{"formula": "SiC", "sg": "P63mc", "case": "interstitial B at the threading edge (a-type) dislocation, 4H polytype, Burgers vector 1/3⟨11-20⟩, line along [0001], glide plane (1-100), lowest core structure found, one defect per 10.1 Å of line", "xc": "HSE06 on r²SCAN geometries", "remark": "the same calculation in r2SCAN missed its lab check in Si; may not be converged with the cell's size; a better reconstructed core would probably bind less", "binding energy to the dislocation (positive if they attract, Fermi level 0.97 eV above the valence band) [eV]": 8.14, "binding energy to the dislocation (positive if they attract, Fermi level 1.89 eV above the valence band) [eV]": 9.35}
{"formula": "rutile SnO₂", "case": "Sn-site Ga next to Sn-site Ga, charge -1, spin 1/2, about Cs symmetry, nucleus: Sn with 6 O at 2.05 to 2.10 Å, 3.64 Å from the atom with the most spin", "xc": "PBEsol on HSE06 geometries", "remark": "the isotropic part lacks core polarization", "isotropic ¹¹⁹Sn hyperfine coupling a [MHz]": 29.8, "axial ¹¹⁹Sn hyperfine coupling b (A∥ = a + 2b) [MHz]": -0.40}
{"formula": "amorphous ternary oxide containing gallium and zinc in a mole ratio of 1 to 1", "case": "Zn atom (with a share of the trapped electrons; neighbours O at 1.95, 2.08 and 2.13 Å; nearest metal Ga at 2.40 Å; 1.39 Å from the defect) at an O vacancy (charge 0; the missing O was bonded to 2 Ga and 1 Zn; nearest metals Zn at 1.4 Å, Ga at 1.7 Å, Ga at 3.0 Å, Ga at 3.1 Å and Ga at 3.4 Å)", "xc": "LAK ΔSCF on r²SCAN geometries", "remark": "not checked against measurements; a learned potential made the glass", "core-level Zn 2p binding-energy shift (relative to its element's mean in the defect-free film) [eV]": -0.27}
{"formula": "baddeleyite-type HfO₂", "case": "Hf-site Tc, charge 0, spin 3/2, about C1 symmetry, nucleus: O with 1 Tc at 1.93 Å and 2 Hf at 2.06 to 2.16 Å, 1.93 Å from the atom with the most spin", "xc": "HSE", "isotropic ¹⁷O hyperfine coupling a [MHz]": -1.40, "axial ¹⁷O hyperfine coupling b (A∥ = a + 2b) [MHz]": 3.65, "quadrupole coupling eQVzz/h of ¹⁷O [MHz]": -3.39, "field-gradient asymmetry η": 0.39, "net spin on the atom (in its Voronoi cell) [electrons]": 0.116, "net s spin on the atom (in its PAW sphere) [electrons]": 0.001}